DFT results

At the HSE06-D3(BJ)//r2SCAN+rVV10 level, the reaction O-H* + MoO2Cl2 → O-MoO2Cl* + HCl (first ligand exchange) on hydroxylated m-ZrO$_{2}$(001) (7.5 bridging OH nm⁻²) (1.07 nm² cell) (remark: r2SCAN+rVV10 missed its lab check on barriers) shows an activation energy from the adsorbed state of 1.79 eV, a saddle-point energy relative to the separated reactants of -0.43 eV and an E$_{a}$,rev (from an intermediate) of 1.43 eV.
At the HISS level, hydrogen interstitial defect in amorphous In-Ga-Zn oxide of metal composition In:Ga:Zn = 1:3:6 (32 sampled sites that can trap electrons, Fermi level at the conduction band minimum) (remark: a learned potential made the glass) shows a fraction of sites with thermodynamically stable charge state +1 of 69 % and a fraction of sites with thermodynamically stable charge state -1 of 31 %.
According to CCSD(T)//ωB97X-D3(BJ), dissociative ionization of gaseous Au(C$_{2}$H$_{4}$) to Au + C$_{2}$H$_{4}$⁺ + 2 e⁻ by electron impact (remark: not checked against measurements) has a thermodynamic energy threshold E$_{thr}$ at 0 K of 10.98 eV.
According to scalar-relativistic r2SCAN, a free pair of neutral boron and chlorine atoms (lowest electronic state found, spin-unrestricted) has a N↑ − N↓ at 0.7 Å separation of 2, a N↑ − N↓ at 0.8 Å separation of 0.00, a N↑ − N↓ at 0.9 Å separation of 0.00, a N↑ − N↓ at 1 Å separation of 0.00, a N↑ − N↓ at 1.1 Å separation of 0.00 and a N↑ − N↓ at 1.2 Å separation of 0.00.
At the rev-vdW-DF2 level, the band of the symmetric N-H stretch of hydrogen-bonded NH2 bonded to Si (one mode per cell) at the reacting site after the step Mo(CO)6 → Mo(CO)5* + CO on β-Si$_{3}$N$_{4}$(0001) surface terminated with 6.0 NH$_{2}$ and 6.0 NH per nm² (1.5 nm² cell) (remark: such values missed their lab check in r2SCAN+rVV10; the product may have lower forms) shows a harmonic vibrational frequency of 3404 1/cm.
According to optB88-vdW//r2SCAN+rVV10, the reaction O-H* + Hf(MeCp)2Me(OMe) → O-Hf(MeCp)2(OMe)* + CH4 (Hf(MeCp)2Me(OMe) = methoxo(methyl)bis(methylcyclopentadienyl)hafnium) at a full inhibitor layer of (dimethylamino)trimethylsilane (bound by SiMe3(NMe2) + H* → SiC3H9* + C2H7N; 2.5 per nm²), less one molecule per cell, on a-HfO$_{2}$ with a surface OH coverage of 6.7 per nm² (1.19 nm² cell) (remark: not checked against measurements; a spectator ligand has slipped on or left its metal; one patch of a glass that a learned potential made; the separated products may be too high) has an overall reaction energy, separated reactants to separated products of -1.42 eV.
According to scalar-relativistic LDA, a free pair of neutral yttrium and zirconium atoms (lowest electronic state found, relative to the separate atoms) (remark: not checked against measurements) has an interaction energy at a separation of 0.7 Å of 765.6 eV, an interaction energy at a separation of 0.8 Å of 481.0 eV, an interaction energy at a separation of 0.9 Å of 307.0 eV, an interaction energy at a separation of 1 Å of 196.7 eV, an interaction energy at a separation of 1.1 Å of 126.9 eV and an interaction energy at a separation of 1.2 Å of 81.56 eV.
According to DFT (r2SCAN), a Zn atom (bonded to 4 O and 1 H; to 4 O without the defect; 1.84 Å from the defect) at an O vacancy holding one H (charge +1; as H on metal; the missing O was bonded to 1 In, 1 Ga and 2 Zn; nearest metals Ga at 1.9 Å, Zn at 2.0 Å, In at 2.1 Å, Zn at 2.6 Å and Ga at 3.5 Å) in amorphous InGaZnO4 (cooled at 270 K/ps) (remark: such values missed their lab check; a learned potential made the glass) has a C_Q(⁶⁷Zn) of -13.4 MHz and a η$_{Q}$ of 0.50.